Computed values

* CrAl<sub>4</sub> (#229): MACE-MPA-0 (machine-learned potential) volume 18.2 Å3/atom
* CaHfGeO<sub>5</sub> (#15), +3% isotropic strain within the (001) plane: PBEsol volume 13.7 Å3/atom
* CsNaMg<sub>2</sub>AsP (#44): LDA volume 26.3 Å3/atom
* ordered TiSi<sub>0.5</sub>Sn<sub>0.5</sub> (#119): r²SCAN volume 16.9 Å3/atom